Q: What does HSE06 give for CdMgS3SeZn2 (Cm, #8)?
A: The density is 4.039 g/cm³, the mean distance to the nearest neighbour is 2.415 Å, the lattice constant a is 7.962 Å, the lattice constant b is 8.000 Å, the lattice constant c is 5.714 Å and the β of the conventional cell is 90.04 °.

Q: What does r²SCAN give for Al2In3Sb5 (I-4m2, #119)?
A: The density is 5.100 g/cm³, the mean distance to the nearest neighbour is 2.759 Å, the lattice constant a is 4.532 Å, the lattice constant c is 31.93 Å and the mean distance from the Sb site to its 4 nearest neighbours is 2.773 Å.

Task: estimate the r²SCAN result for AlGaN2 (Cm).
Answer: density 4.747 g/cm³, mean distance to the nearest neighbour 1.902 Å, lattice constant a 11.55 Å, lattice constant b 3.146 Å, lattice constant c 5.445 Å and β of the conventional cell 118.1 °

Q: What does PBEsol give for Mn3RhAs (P-4m2)?
A: The density is 6.761 g/cm³, the mean distance to the nearest neighbour is 2.382 Å, the lattice constant a is 3.875 Å and the mean distance from the Rh site to its 8 nearest neighbours is 2.589 Å.

Task: estimate the r²SCAN result for CuHfRuSc (F-43m, #216).
Answer: density 9.638 g/cm³, mean distance to the nearest neighbour 2.790 Å, lattice constant a 6.443 Å and mean distance from the Cu site to its 8 nearest neighbours 2.790 Å

Task: estimate the r²SCAN result for PdAuO2 (P63/mmc).
Answer: density 9.703 g/cm³, mean distance to the nearest neighbour 2.019 Å, lattice constant a 3.334 Å, lattice constant c 11.93 Å and mean distance from the Au site to its 6 nearest neighbours 2.176 Å

Q: What does r²SCAN give for PdTi2V (P42/mmc, #131)?
A: The density is 6.944 g/cm³, the mean distance to the nearest neighbour is 2.520 Å, the lattice constant a is 4.972 Å, the lattice constant c is 4.898 Å and the mean distance from the Pd site to its 12 nearest neighbours is 2.765 Å.

Q: What does r²SCAN give for As2In4NP (P3m1, #156)?
A: The density is 5.574 g/cm³, the mean distance to the nearest neighbour is 2.439 Å, the lattice constant a is 4.089 Å, the lattice constant c is 13.46 Å and the mean distance from the P site to its 4 nearest neighbours is 2.533 Å.